First-principles data

| compound | case | theory | remark | orders of magnitude by which uptake on W(110) is faster than on HfO₂ at 150 °C |
|---|---|---|---|---|
| clean W(110) compared with amorphous HfO₂ with an OH density of 6.7 nm⁻² | initial uptake of tetrakis(dimethylamido)hafnium after the inhibitor pyrrole (100 Pa; a full layer wherever it stays), P_prec = 10 Pa | transition-state theory on rev-vdW-DF2//r²SCAN+rVV10 (no better than guessing on published processes) | this method missed its lab check on sticking probabilities; first steps on ideal surfaces, not a film's selectivity; one patch of a glass that a learned potential made; this approach missed its lab check on selectivity; uptake on HfO2 is rough; uptake on W(110) is rough | -14.1 |